RPA@r²SCAN gives ZnAl2SnN4 (space group I-4) a formation energy of -0.84 eV per atom.
HSE06 gives HfZr2O6 (space group Cm) a calculated band gap of 5.58 eV.
r2SCAN predicts that monoclinic Ir3Si2 (space group C2/m) has a volume of 14.1 Å³ per atom.
LDA gives BaIrAsO6 (space group P312) a bulk modulus of 116 GPa.
r2SCAN predicts that cubic HgTe (mercury telluride) (space group F-43m) (ε_biax = -1.5% in the (001) plane) has a calculated band gap of 0.00 eV. In experiments on unstrained HgTe (zincblende, F-43m), the band gap is 0.0 eV (298 K, zero-gap, direct).
LDA gives triclinic Ba2Y2Zn3Ag5 (space group P1) (remark: doubtful: it includes the strain energy of another functional's geometry) an energy of mixing from BaYZn4 and BaYAg4 in the Immm structure of -18.16 meV/atom.
r2SCAN predicts that tetragonal CaCuSiGe2 (space group I4mm) has a phonon-limited resistivity at 300 K of 18.0 μΩ cm.
r²SCAN+D3(BJ) predicts that triclinic TiGe3N4O2 (space group P1) (remark: doubtful: it includes the strain energy of another functional's geometry) has a formation energy of -0.99 eV per atom.
MACE-MPA-0 (machine-learned potential) gives hexagonal WAlB4 (space group P6/mmm) a volume of 8.8 Å³ per atom.
LDA gives tetragonal CaScRh2 (space group P4/mmm) (in the CaYRh2 lattice) (remark: doubtful) a density of states within about 0.2 eV of the Fermi level of 0.436 states/eV per atom and a mean Fermi velocity of 5.619 10⁵ m/s.
AM05 gives trigonal VWSi2C4 (space group P3m1) (in the HfWSi2C4 lattice) a density of states within about 0.2 eV of the Fermi level of 0.409 states/eV per atom.
LAK predicts that Mn2FeNi (space group Pmm2) (at 4 GPa) has a calculated band gap of 0.00 eV.